Calculated properties

Q: What does DFT-PBE give for Al₅PAs₄ (I4̄) (remark: without LO-TO splitting)?
A: The highest-frequency Γ mode without LO–TO splitting is 397 1/cm.

Task: estimate the DFT-PBEsol result for Cs₂FCl (R3̄m) ((0001)-plane biaxial strain: +2.4%, cell clamped out of plane) (remark: without LO-TO splitting).
Answer: highest-frequency Γ mode without LO–TO splitting 162 1/cm

Task: estimate the DFT-PBEsol result for InSc₃N₄ (C2/m) ((001) plane strained biaxially by -1%).
Answer: theoretical electronic band gap 0.60 eV

Q: What does DFT-PBEsol give for Ru2N (I41/amd)?
A: The mass per unit volume is 10.81 g/cm³, the average nearest-neighbor distance is 2.016 Å, the a is 4.023 Å, the lattice parameter c is 8.205 Å and the average distance from the Ru site to its 3 nearest neighbors is 2.074 Å.

Q: What does r²SCAN+rVV10 give for Pt3NiCu8 (Pmmm) (+1.5% uniaxial strain along [100], other dimensions held)?
A: The N(E) within ~0.4 eV of EF is 0.555 states/eV per atom.

Task: estimate the DFT (LDA) result for a 2D slab of TiZrSb₂Br₂.
Answer: work function 4.92 eV

Q: What does MACE-MPA-0 (machine-learned potential) give for MoWZr (Imma) ((001) plane strained biaxially by -0.5%)?
A: The strain energy is 0.753 meV per atom and the average in-plane stress (tensile positive) is -1.309 GPa.

Task: estimate the MACE-MPA-0 (machine-learned potential) result for Cu₆PtCo (P6̄m2) ((0001) plane strained biaxially by +0.75%).
Answer: volume 12.6 Å³ per atom

Task: estimate the DFT-PBEsol result for BiSb (P2/m) (strained +4.5% in shear between [001] and [010]).
Answer: theoretical electronic band gap 0.00 eV

Task: estimate the DFT (LDA) result for TiS2 (I-42d) (at 1.5 GPa).
Answer: theoretical min. direct gap 1.569 eV

Task: estimate the MACE-MPA-0+D3(BJ) (machine-learned potential) result for HfGeSi₂O₈ (P2/m).
Answer: min. optical phonon freq. at Γ (imag. as negative) 134.7 1/cm

Q: What does revPBE+D3(BJ) give for In₂SeS (P3̄m1)?
A: The bulk modulus B0 is 36 GPa.

Task: estimate the DFT (LDA) result for Hf₄PbC₃Ge₂ (R3m) (under 6 GPa).
Answer: theoretical electronic band gap 0.00 eV

Q: What does rev-vdW-DF2 give for GaNaSeTe (R3m)?
A: The formation energy is -0.13 eV per atom.

Task: estimate the CHGNet 0.3.0 (machine-learned potential) result for MnP-type NiGe (uniaxially strained by -0.8% along [100]).
Answer: strain energy 0.159 meV per atom and uniaxial normal stress (compression negative) -0.437 GPa

Task: estimate the DFT-PBEsol result for Sc₂RuLi (Fm3̄m).
Answer: volume 16.8 Å³ per atom

Task: estimate the DFT-PBE result for TiScO₃ (R3̄c) (keeping the ScYO₃ lattice).
Answer: average nearest-neighbor distance 2.108 Å and average distance from the Ti site to its 6 nearest neighbors 2.225 Å

Q: What does DFT-PBE give for NbIr₂RuO₈ (Cmm2)?
A: The a is 6.505 Å, the cell length b is 6.626 Å, the lattice parameter c is 6.226 Å, the mass per unit volume is 8.743 g/cm³ and the average nearest-neighbor distance is 1.992 Å.

Task: estimate the PET-OMAD-S (machine-learned potential) result for TaLiO₃ (Cmcm) ((100) plane strained biaxially by -3%) (remark: without LO-TO splitting).
Answer: highest-frequency Γ mode without LO–TO splitting 909 1/cm

Task: estimate the MACE-MPA-0 (machine-learned potential) result for Fe3Co2Pt (P4/mmm) (-0.75% biaxial strain in the (001) plane).
Answer: strain energy 0.222 meV per atom and average in-plane stress (tensile positive) -0.387 GPa

Task: estimate the DFT-PBE result for FeCo (Cmmm) (under 6 GPa).
Answer: N(E) within ~0.2 eV of EF 0.880 states/eV per atom, mean magnitude of the group velocity on the Fermi surface 3.667 10⁵ m/s, DOS spin polarization near EF -60.75 % and largest atomic spin magnetic moment 2.515 μB
When Fe0.5Co0.5 (B2, Pm-3m) at ambient pressure is measured, the ordered moment is 3 μB (for Fe, ordered alloy, approximate value, polarised neutron diffraction).

Task: estimate the PET-OMat-S (machine-learned potential) result for MoV₄NbC₆ (P6̄m2).
Answer: volume 9.8 Å³ per atom

Q: What does DFT (r2SCAN) give for TiZrSn₂O₆ (Amm2) ((001) plane strained biaxially by -0.75%)?
A: The strain energy is 1.457 meV per atom and the average in-plane stress (tensile positive) is -2.054 GPa.

Task: estimate the DFT-PBE result for PbGaTi₆ (P6̄m2) (uniaxially strained by +2% along [112̄0]).
Answer: volume 17.7 Å³ per atom